Simulation summary

N on Si's site with added H near the interface of nitrided SiO2 on 4H-SiC(11-20), 2.3 Å into the 4H-SiC from interface 1 / HSE06 (remark: one site in one model) / net spin moment of the cell at charge -1: 1 μ_B / Hirshfeld spin population of the most spin-polarized atom, C, charge state -1: 0.35 μ_B
interstitial H near the interface of pseudomorphic Si on Si0.75Ge0.25(001), 4.1 Å into the Si0.75Ge0.25 from interface 1, bonded to 2 Si at charge +1, bonded to 1 Si at charge -1 / HSE06 (remark: one site in one model) / net spin moment of the cell at charge 0: 1 μ_B / shortest bond length of the H atom, to Si, charge state 0: 1.636 Å / partial charge of the hydrogen atom from intrinsic atomic orbitals, charge state 0: -0.11 e / Hirshfeld spin population of the most spin-polarized atom, Si, charge state 0: 0.19 μ_B
one P atom on free-standing monolayer H-phase WSe2 with the closest cross-face pair of Se vacancies, position: landing site / rev-vdW-DF2 on r²SCAN+rVV10 geometries / total magnetic moment μ_tot (spin contribution): 1 μ_B
Si vacancy with added 2 H near the interface of SiO2 on Si(001) (model 2), at a depth of 2.7 Å in the Si from interface 1 / HSE06 (remark: one site in one model) / net spin moment of the cell at charge 0: 0.00 μ_B